| crystal | space group | system | theory | result | lab value |
|---|---|---|---|---|---|
| orthorhombic HfTaNbN3 | Imm2 | - | PET-OMat-S (machine-learned potential) | lowest optical phonon at the zone centre (negative if imaginary) -87.12 cm⁻¹ | - |
| rock-salt NaBr | Fm-3m | (111)-plane biaxial strain: +0.75% | PBE | lowest optical phonon at the zone centre (negative if imaginary) 121.8 cm⁻¹; mean electronic relative permittivity 2.825; long-wavelength refractive index (mean over directions) 1.681; birefringence (extraordinary less ordinary index) -0.003 | unstrained NaBr (B1, Fm-3m): refractive index = 1.6412 (at 589 nm); unstrained NaBr (NaCl structure, Fm-3m): electronic permittivity = 2.62 (square of refractive index) |
| cubic Sr2CaMoO6 | Fm-3m | - | PBE | lowest optical phonon at the zone centre (negative if imaginary) -178.1 cm⁻¹ | - |
| tetragonal RhCuAl2 | P4/mmm | fixed NiCuAl2 cell | MACE-MPA-0 (machine-learned potential) | lowest optical phonon at the zone centre (negative if imaginary) 132.5 cm⁻¹ | - |
| cubic Ir3Ga | Pm-3m | - | rev-vdW-DF2 | lowest optical phonon at the zone centre (negative if imaginary) 74.46 cm⁻¹ | - |
| tetragonal In4P3As | P-4m2 | - | GFN1-xTB (tight binding) | lowest optical phonon at the zone centre (negative if imaginary) 34.07 cm⁻¹ | - |
| cadmoselite (CdSe) | - | [11-20]–[1-100] shear strain: +1.5% | bond-order (force field) | lowest optical phonon at the zone centre (negative if imaginary) 53.56 cm⁻¹ | - |
| orthorhombic NbW | Cmmm | +1.5% [010] uniaxial strain | PET-OMat-S (machine-learned potential) | lowest optical phonon at the zone centre (negative if imaginary) 157.9 cm⁻¹ | - |
| high-temperature tetragonal NbPO5 | - | (001)-plane biaxial strain: -3% | PBE | lowest optical phonon at the zone centre (negative if imaginary) -90.41 cm⁻¹ | - |
| InGaN2 | Cm | - | r2SCAN | lowest optical phonon at the zone centre (negative if imaginary) 90.56 cm⁻¹ | - |
| rhombohedral Al2PAs | R3m | - | PBE+D4 | lowest optical phonon at the zone centre (negative if imaginary) 88.52 cm⁻¹ | - |
| cubic perovskite PbMoO3 | - | at 4 GPa | PET-OMAD-S (machine-learned potential) | lowest optical phonon at the zone centre (negative if imaginary) 49.34 cm⁻¹ | - |
| cubic BaZrO3 | - | input structure in space group R3m | PBE | lowest optical phonon at the zone centre (negative if imaginary) 97.65 cm⁻¹; mean electronic relative permittivity 4.877; long-wavelength refractive index (mean over directions) 2.208; birefringence (extraordinary less ordinary index) 0.000 | electronic permittivity = 4 |
| B2 CoGa | Pm-3m | +2% biaxial strain in the (110) plane | SevenNet-0 (machine-learned potential) | lowest optical phonon at the zone centre (negative if imaginary) 155.3 cm⁻¹ | - |
| 3R-MoSe2 | R3m | ε_biax = +1.5% in the (0001) plane, all other strains zero | PBE+D3(BJ) | lowest optical phonon at the zone centre (negative if imaginary) 165.9 cm⁻¹ | - |
| hcp Pd | P63/mmc | - | GFN1-xTB (tight binding) | lowest optical phonon at the zone centre (negative if imaginary) 58.88 cm⁻¹ | - |
| rhombohedral Zn2SSe | R3m | - | PBEsol | lowest optical phonon at the zone centre (negative if imaginary) 60.85 cm⁻¹ | - |
| trigonal CdHgTe2 | P3m1 | at 2 GPa | Stillinger-Weber (force field) | lowest optical phonon at the zone centre (negative if imaginary) 45.53 cm⁻¹ | - |
| orthorhombic RhIrO4 | Cmmm | at 4 GPa | PBEsol | lowest optical phonon at the zone centre (negative if imaginary) 148.8 cm⁻¹ | - |
| cubic W2Ni | Fm-3m | - | LDA | lowest optical phonon at the zone centre (negative if imaginary) 127.2 cm⁻¹ | - |
| tetragonal Hg2SSe | P4/nmm | - | SevenNet-l3i5 (machine-learned potential) | lowest optical phonon at the zone centre (negative if imaginary) 21.74 cm⁻¹ | - |
| fct FePt | - | (001)-plane biaxial strain: -1% | SevenNet-0 (machine-learned potential) | lowest optical phonon at the zone centre (negative if imaginary) 95.75 cm⁻¹ | - |
| tetragonal HfO2 | - | at 20 GPa | PBEsol | lowest optical phonon at the zone centre (negative if imaginary) 124.7 cm⁻¹; mean electronic relative permittivity 5.108 | HfO2 (phase not stated) at ambient pressure: electronic permittivity = 4 (from refractive index squared) |
| monoclinic CdScS2Cl | P2/m | - | LDA | lowest optical phonon at the zone centre (negative if imaginary) -156.0 cm⁻¹ | - |
| rhombohedral NaF2H | R-3m | - | PBE | lowest optical phonon at the zone centre (negative if imaginary) 146.5 cm⁻¹; mean electronic relative permittivity 1.701; long-wavelength refractive index (mean over directions) 1.304; birefringence (extraordinary less ordinary index) 0.075 | refractive index = 1.331 (at 589 nm, greatest principal value) |
| hexagonal SiGe3 | P-6m2 | +2% [1-100] uniaxial strain | PBEsol | lowest optical phonon at the zone centre (negative if imaginary) 48.65 cm⁻¹ | - |
| tetragonal Si3Sn | P-4m2 | (001)-plane biaxial strain: +0.8% | LDA | lowest optical phonon at the zone centre (negative if imaginary) 91.72 cm⁻¹ | - |
| BeTeO4 | I-4 | - | PBEsol | lowest optical phonon at the zone centre (negative if imaginary) 154.1 cm⁻¹; mean electronic relative permittivity 3.170; long-wavelength refractive index (mean over directions) 1.780; birefringence (extraordinary less ordinary index) 0.057 | - |
| rhombohedral CuAlC2O6 | R-3 | - | MACE-MPA-0 (machine-learned potential) | lowest optical phonon at the zone centre (negative if imaginary) 86.57 cm⁻¹ | - |
| trigonal In2PAs | P3m1 | - | PET-OMAD-S+D3(BJ) (machine-learned potential) | lowest optical phonon at the zone centre (negative if imaginary) 43.42 cm⁻¹ | - |
| hexagonal MoPt | P-6m2 | ε_biax = -3% in the (0001) plane, all other strains zero | PET-OMat-S (machine-learned potential) | lowest optical phonon at the zone centre (negative if imaginary) 152.8 cm⁻¹ | - |
| Ga2PSb | P3m1 | - | PBE | lowest optical phonon at the zone centre (negative if imaginary) 49.05 cm⁻¹ | - |